Calculated properties

formula & system & functional & remark & result \\
\hline
Ir_2 on hydroxylated monoclinic HfO2(-111) (2.3 terminal, 2.3 bridging OH per nm²) & most stable isomer identified, with any surface reaction & DFT-PBEsol & the same calculation in r2SCAN+rVV10 missed its lab check; it reacts with the surface, and a lower structure may well be missing & energy gain per atom on clustering of isolated adatoms (positive if clustering is favorable) 0.50 eV \\
Ru 2-atom cluster on dimerized Si(100)-(2×1) carrying a single H on every dimer atom & most stable isomer identified, with any surface reaction & rev-vdW-DF2 & the same calculation in r2SCAN+rVV10 missed its lab check; an atom lies within the surface; the lowest form lies wholly beneath the top layer; it reacts with the surface, and a lower structure may well be missing & energy gain per atom on clustering of isolated adatoms (positive if clustering is favorable) 0.42 eV; energy per metal atom referenced to the bulk phase of the metal 1.53 eV \\